Relaxed structures from a DFT study of these cases:
- the etch step (*Ge)2GeF2 + F2(g) → (*Ge)GeF3 + *GeF (F2 breaking the Ge-Ge back bond; once the site has reacted with 1 HF) on Ge(111), with one H on each top Ge atom
- the etch step F2(g) → F (on a further Ge) + F (on the site's neighbour Ge and the site's own Ge), with the surface's Ge-Ge (the named bond) parted (the first reaction of F2 near the Ge-Ge back bond of (*Ge)2GeF2; once the site has reacted with 1 HF) on Ge(111), with one H on each top Ge atom

They can include metastable forms, forms that only their symmetry keeps from distorting, and reference structures, such as a clean host or a free molecule. Many lattices were held, and may come from another functional. Learned potentials proposed many of the starting structures, and made any amorphous part.

A slab (4 F, 54 Ge and 18 H atoms), relaxed in r2SCAN+rVV10 with the first 27 atoms held:
76
Lattice="11.9997 0 0 -5.9999 10.3921 0 0 0 25" pbc="T T F"
H 0 0 6
H 4 0 6
H 8 0 6
H -2 3.464 6
H 2 3.464 6
H 6 3.464 6
H -4 6.928 6
H 0 6.928 6
H 4 6.928 6
Ge 0 0 7.541
Ge 4 0 7.541
Ge 8 0 7.541
Ge -2 3.464 7.541
Ge 2 3.464 7.541
Ge 6 3.464 7.541
Ge -4 6.928 7.541
Ge 0 6.928 7.541
Ge 4 6.928 7.541
Ge 0 2.309 8.358
Ge 4 2.309 8.358
Ge 8 2.309 8.358
Ge -2 5.773 8.358
Ge 2 5.773 8.358
Ge 6 5.773 8.358
Ge -4 9.237 8.358
Ge 0 9.237 8.358
Ge 4 9.237 8.358
Ge -0.001 2.32 10.794
Ge 4.032 2.272 10.769
Ge 8.006 2.31 10.799
Ge -2 5.776 10.795
Ge 5.994 5.753 10.8
Ge 2.008 5.901 10.803
Ge -4.017 9.233 10.809
Ge 0.127 9.158 10.806
Ge 3.842 9.182 10.812
Ge 3.964 4.586 11.504
Ge -1.969 8.108 11.545
Ge 6.031 1.093 11.576
Ge 10.006 1.116 11.573
Ge 2.014 1.17 11.58
Ge 8.006 4.621 11.614
Ge 0.04 4.651 11.559
Ge 5.909 8.091 11.563
Ge 1.994 8.064 12.07
Ge 4.061 4.534 13.915
Ge 6.036 1.167 14.015
Ge 10.062 1.169 14.013
Ge 2.096 1.283 14.011
Ge 0.038 4.634 13.997
Ge -2.052 8.154 13.97
Ge 6.176 8.297 14.007
Ge 8.015 4.631 14.058
H 4.157 6.057 14.24
Ge 4.033 0.043 14.839
Ge -1.96 3.482 14.824
Ge 6.026 3.459 14.836
Ge -3.971 6.952 14.837
Ge 0.123 0.186 14.861
Ge 2.055 3.572 14.852
Ge -0.356 6.801 15.035
Ge 8.053 0.283 15.086
Ge 1.385 8.38 15.604
Ge 4.663 7.462 15.747
F 2.819 7.094 15.848
H 4.02 0.008 16.387
H 0.151 0.165 16.402
H 5.966 3.427 16.377
H -1.935 3.467 16.372
H 2.077 3.555 16.397
H -3.955 7.023 16.382
H 8.049 0.838 16.535
H -0.87 6.506 16.471
F 5.158 6.098 16.696
F 4.473 8.671 16.991
F 1.122 8.543 17.331

A slab (4 F, 54 Ge and 18 H atoms), relaxed in r2SCAN+rVV10 with the first 27 atoms held:
76
Lattice="11.9997 0 0 -5.9999 10.3921 0 0 0 27.5" pbc="T T F"
H 0 0 6
H 4 0 6
H 8 0 6
H -2 3.464 6
H 2 3.464 6
H 6 3.464 6
H -4 6.928 6
H 0 6.928 6
H 4 6.928 6
Ge 0 0 7.541
Ge 4 0 7.541
Ge 8 0 7.541
Ge -2 3.464 7.541
Ge 2 3.464 7.541
Ge 6 3.464 7.541
Ge -4 6.928 7.541
Ge 0 6.928 7.541
Ge 4 6.928 7.541
Ge 0 2.309 8.358
Ge 4 2.309 8.358
Ge 8 2.309 8.358
Ge -2 5.773 8.358
Ge 2 5.773 8.358
Ge 6 5.773 8.358
Ge -4 9.237 8.358
Ge 0 9.237 8.358
Ge 4 9.237 8.358
Ge 3.999 2.241 10.749
Ge -0.006 2.318 10.796
Ge 8.006 2.317 10.796
Ge -2 5.785 10.794
Ge 2.006 5.769 10.796
Ge 5.993 5.769 10.797
Ge -4.024 9.221 10.811
Ge 0.02 9.224 10.809
Ge 4.001 9.249 10.816
Ge 4 4.535 11.492
Ge 1.991 1.151 11.598
Ge 6.01 1.153 11.6
Ge 10.001 1.167 11.643
Ge 0 4.63 11.612
Ge 8.002 4.63 11.612
Ge -2 8.094 11.617
Ge 2.029 8.072 11.669
Ge 5.97 8.069 11.682
Ge 4.004 4.523 13.891
Ge 2.021 1.245 14.03
Ge 5.983 1.245 14.033
H 4.001 6.074 13.991
Ge 10.004 1.194 14.091
Ge -0.005 4.674 14.055
Ge 8.013 4.672 14.054
Ge -1.998 8.147 14.057
Ge 1.927 8.191 14.131
Ge 6.082 8.186 14.149
Ge 4.002 0.073 14.832
Ge 2.007 3.545 14.829
Ge 6.003 3.545 14.83
Ge 0.058 0.119 14.876
Ge 7.951 0.12 14.871
Ge -1.994 3.511 14.851
Ge -3.955 6.963 14.887
Ge -0.031 6.97 14.881
Ge 3.999 7.61 15.299
H 3.998 0.065 16.38
H 0.12 0.164 16.417
H 7.889 0.157 16.412
H -1.992 3.523 16.399
H 2.084 3.542 16.372
H 5.928 3.545 16.372
F 3.976 6.248 16.41
H -3.913 6.93 16.431
H -0.055 6.943 16.427
F 3.972 8.851 16.584
F 5.737 8.163 17.978
F 6.8 7.683 18.782

A slab (4 F, 54 Ge and 18 H atoms), relaxed in r2SCAN+rVV10 with the first 27 atoms held:
76
Lattice="11.9997 0 0 -5.9999 10.3921 0 0 0 27.5" pbc="T T F"
H 0 0 6
H 4 0 6
H 8 0 6
H -2 3.464 6
H 2 3.464 6
H 6 3.464 6
H -4 6.928 6
H 0 6.928 6
H 4 6.928 6
Ge 0 0 7.541
Ge 4 0 7.541
Ge 8 0 7.541
Ge -2 3.464 7.541
Ge 2 3.464 7.541
Ge 6 3.464 7.541
Ge -4 6.928 7.541
Ge 0 6.928 7.541
Ge 4 6.928 7.541
Ge 0 2.309 8.358
Ge 4 2.309 8.358
Ge 8 2.309 8.358
Ge -2 5.773 8.358
Ge 2 5.773 8.358
Ge 6 5.773 8.358
Ge -4 9.237 8.358
Ge 0 9.237 8.358
Ge 4 9.237 8.358
Ge 4.02 2.245 10.761
Ge -0.003 2.323 10.795
Ge 7.975 2.304 10.795
Ge 2.038 5.733 10.817
Ge 6.001 5.729 10.808
Ge -2.015 5.761 10.809
Ge -3.988 9.241 10.795
Ge 0.032 9.22 10.784
Ge 4.014 9.282 10.808
Ge 6.005 1.119 11.621
Ge 1.991 1.161 11.601
Ge 9.993 1.197 11.64
Ge 4.03 4.523 11.61
Ge 0.004 4.632 11.625
Ge -1.976 8.082 11.581
Ge 2.054 8.063 11.612
Ge 5.989 8.058 11.588
Ge 7.99 4.601 11.681
Ge 2.003 1.176 14.036
Ge 5.88 1.635 13.986
Ge 3.94 4.571 14.045
Ge -1.935 8.22 13.998
Ge 6.375 8.317 13.99
Ge 1.75 8.403 14.031
Ge 9.931 1.216 14.088
Ge 0.013 4.66 14.069
Ge 7.996 4.689 14.149
H 3.456 6.06 14.134
Ge 4.092 0.141 14.774
Ge 7.764 0.325 14.812
Ge -0.044 6.982 14.84
Ge -0.025 0.131 14.88
Ge 1.97 3.449 14.863
Ge -1.989 3.528 14.885
Ge -3.81 7.012 14.886
F 5.097 7.33 15.131
Ge 5.949 4.083 15.356
Ge 3.346 7.582 15.651
H 4.043 0.071 16.324
H 0.063 0.027 16.416
H 7.791 0.206 16.355
H 1.979 3.41 16.406
H -1.952 3.509 16.432
H -0.03 7.038 16.386
H -3.826 7.178 16.415
H 5.82 3.029 16.476
F 6.12 5.464 16.533
F 3.053 6.212 16.668
F 3.764 8.769 16.85

A slab (4 F, 54 Ge and 18 H atoms), relaxed in r2SCAN+rVV10 with the first 27 atoms held:
76
Lattice="11.9997 0 0 -5.9999 10.3921 0 0 0 25" pbc="T T F"
H 0 0 6
H 4 0 6
H 8 0 6
H -2 3.464 6
H 2 3.464 6
H 6 3.464 6
H -4 6.928 6
H 0 6.928 6
H 4 6.928 6
Ge 0 0 7.541
Ge 4 0 7.541
Ge 8 0 7.541
Ge -2 3.464 7.541
Ge 2 3.464 7.541
Ge 6 3.464 7.541
Ge -4 6.928 7.541
Ge 0 6.928 7.541
Ge 4 6.928 7.541
Ge 0 2.309 8.358
Ge 4 2.309 8.358
Ge 8 2.309 8.358
Ge -2 5.773 8.358
Ge 2 5.773 8.358
Ge 6 5.773 8.358
Ge -4 9.237 8.358
Ge 0 9.237 8.358
Ge 4 9.237 8.358
Ge 3.996 2.249 10.758
Ge -0.011 2.313 10.792
Ge 7.996 2.316 10.8
Ge 5.977 5.745 10.799
Ge -2.001 5.776 10.792
Ge 2.005 5.761 10.805
Ge -3.993 9.227 10.782
Ge 0.057 9.224 10.834
Ge 4.014 9.248 10.816
Ge 3.979 4.532 11.547
Ge 1.981 1.141 11.588
Ge 6.001 1.16 11.622
Ge 9.994 1.164 11.636
Ge -0.006 4.621 11.615
Ge 7.995 4.63 11.616
Ge -1.977 8.091 11.589
Ge 6.009 8.067 11.608
Ge 2.077 8.049 11.728
Ge 3.826 4.546 13.948
Ge 1.942 1.139 14.015
Ge -1.944 8.146 14.015
Ge 6.261 8.237 14.038
Ge 9.937 1.193 14.081
Ge 5.908 1.329 14.057
Ge -0.042 4.631 14.054
Ge 7.956 4.681 14.059
H 3.417 6.007 14.124
Ge 1.889 8.216 14.233
Ge 3.972 0.056 14.827
Ge 1.911 3.402 14.835
F 5.008 7.18 14.8
Ge 11.951 0.08 14.899
Ge 7.868 0.178 14.891
Ge 9.944 3.507 14.852
Ge 5.889 3.651 14.856
Ge -0.06 6.928 14.879
Ge -3.865 6.976 14.858
Ge 3.207 7.602 16.21
H 3.96 0.028 16.375
H 0.093 0.131 16.429
H 7.9 0.219 16.435
H 1.961 3.396 16.378
H 9.963 3.508 16.4
H 5.881 3.612 16.399
H -0.178 6.892 16.415
H -3.897 7.01 16.401
F 3.661 6.005 16.722
F 4.419 8.681 16.838
F 1.979 7.912 17.421

A slab (4 F, 54 Ge and 18 H atoms), relaxed in r2SCAN+rVV10 with the first 27 atoms held:
76
Lattice="11.9997 0 0 -5.9999 10.3921 0 0 0 25" pbc="T T F"
H 0 0 6
H 4 0 6
H 8 0 6
H -2 3.464 6
H 2 3.464 6
H 6 3.464 6
H -4 6.928 6
H 0 6.928 6
H 4 6.928 6
Ge 0 0 7.541
Ge 4 0 7.541
Ge 8 0 7.541
Ge -2 3.464 7.541
Ge 2 3.464 7.541
Ge 6 3.464 7.541
Ge -4 6.928 7.541
Ge 0 6.928 7.541
Ge 4 6.928 7.541
Ge 0 2.309 8.358
Ge 4 2.309 8.358
Ge 8 2.309 8.358
Ge -2 5.773 8.358
Ge 2 5.773 8.358
Ge 6 5.773 8.358
Ge -4 9.237 8.358
Ge 0 9.237 8.358
Ge 4 9.237 8.358
Ge -0.016 2.322 10.797
Ge 4.012 2.277 10.758
Ge 7.999 2.311 10.8
Ge -2.015 5.782 10.793
Ge 2.004 5.756 10.811
Ge 5.997 5.771 10.794
Ge 0.052 9.2 10.836
Ge 4.001 9.24 10.825
Ge -3.968 9.28 10.765
Ge 4.005 4.56 11.549
Ge 6.051 8.112 11.544
Ge 6.004 1.137 11.6
Ge 1.997 1.191 11.605
Ge 9.996 1.158 11.642
Ge -0.019 4.631 11.62
Ge 7.992 4.622 11.618
Ge -2.004 8.094 11.6
Ge 2.058 8.028 11.763
Ge 6.224 8.358 13.948
Ge 5.948 1.197 14.029
Ge 2.013 1.301 14.042
Ge 3.987 4.561 13.954
Ge -2.155 8.132 14.029
Ge 9.961 1.15 14.091
Ge 7.948 4.611 14.063
Ge -0.071 4.656 14.061
H 4.035 6.053 14.203
F 4.506 7.933 14.343
Ge 1.756 8.134 14.273
Ge 3.951 0.049 14.831
Ge 5.944 3.477 14.846
Ge 1.977 3.586 14.846
Ge 7.906 0.093 14.905
Ge 0.06 0.181 14.885
Ge 9.953 3.467 14.857
Ge -0.254 6.94 14.899
Ge 7.908 6.907 14.881
Ge 3.117 7.518 16.237
H 3.97 0.028 16.379
H 0.134 0.1 16.42
H 7.864 0.186 16.446
H 5.925 3.461 16.389
H 9.959 3.478 16.405
H 2.023 3.557 16.39
H -0.339 6.889 16.438
H 7.937 6.971 16.423
F 4.199 6.201 16.6
F 4.048 8.876 16.817
F 1.985 7.333 17.554
